Calculated properties

a-GaZnO (Ga:Zn = 2:1), O atom (bonded to 3 Ga; 2.53 Å from the defect) at interstitial H (charge -1; as a hydroxyl; nearest metals Ga at 2.4 Å, Ga at 2.4 Å, Ga at 2.6 Å, Ga at 2.9 Å and Ga at 3.0 Å); r2SCAN (remark: not checked against measurements; a learned potential made the glass; metals trap two of the electrons; includes a lasting rearrangement of the glass; without the cell's charged background, about 0.2 eV higher per unit of positive charge; with the core hole its sign may differ); O 1s BE shift (initial state only) vs. mean O BE of the defect-free film 0.34 eV; initial-state chemical shift of the O 1s XPS binding energy from the same atom's defect-free value -0.48 eV
amorphous mixed oxide of indium, gallium and zinc in the atomic proportions 2:3:1, O atom (bonded to 3 In; 3.25 Å from the defect) at an O vacancy (charge 0; the missing O was bonded to 2 In and 2 Ga; nearest metals In at 1.9 Å, Ga at 1.9 Å, Ga at 2.4 Å, In at 2.4 Å and In at 3.6 Å); r2SCAN (remark: not checked against measurements; a learned potential made the glass; with the core hole its sign may differ); O 1s BE shift (initial state only) vs. mean O BE of the defect-free film -0.55 eV; initial-state chemical shift of the O 1s XPS binding energy from the same atom's defect-free value -0.15 eV
a-InGaZnO4 obtained at a quenching rate of 3 K ps⁻¹, O atom (bonded to 2 Ga and 1 Zn; 3.77 Å from the defect) at interstitial H (charge -1; as a hydroxyl; nearest metals Zn at 2.5 Å, In at 2.6 Å, In at 2.7 Å, In at 2.7 Å and In at 2.7 Å); r2SCAN (remark: not checked against measurements; a learned potential made the glass; metals trap two of the electrons, and in HSE06 such forms are almost never as stable as charge +1; includes a lasting rearrangement of the glass; without the cell's charged background, about 0.2 eV higher per unit of positive charge; with the core hole its sign may differ); O 1s BE shift (initial state only) vs. mean O BE of the defect-free film -0.20 eV; initial-state chemical shift of the O 1s XPS binding energy from the same atom's defect-free value -0.23 eV
amorphous mixed oxide of indium, gallium and zinc in the atomic proportions 1:1:4, O atom (bonded to 1 Ga and 3 Zn; 3.96 Å from the defect) at an O vacancy with one H 3.8 Å away (charge -1; as H on metal; the missing O was bonded to 1 In, 1 Ga and 2 Zn; the metals nearest to the vacant site are Zn at 1.6 Å, In at 1.6 Å, Zn at 2.1 Å, Zn at 2.4 Å and Ga at 2.9 Å); r2SCAN (remark: not checked against measurements; a learned potential made the glass; it may ionize in a larger cell; metals trap two of the electrons, and in HSE06 such forms are almost never as stable as charge +1; without the cell's charged background, about 0.2 eV higher per unit of positive charge; with the core hole its sign may differ); O 1s BE shift (initial state only) vs. mean O BE of the defect-free film 0.67 eV; initial-state chemical shift of the O 1s XPS binding energy from the same atom's defect-free value 0.00 eV